{"compound": "La2CdSi", "space_group": "Amm2", "system": "(010) surface, 4.5 Å film", "method": "PBE", "mean NN distance [Å]": 2.876, "film thickness (nucleus to nucleus) [Å]": 2.770, "smallest interatomic separation [Å]": 2.766}